When cubic Laves phase CaPd2 is calculated with r2SCAN, the net magnetic moment is 0.00 μB/atom.